DFT results

Within MACE-MPA-0 (machine-learned potential), TiV2W in Immm is found to have a volume of 14.9 Å³/atom.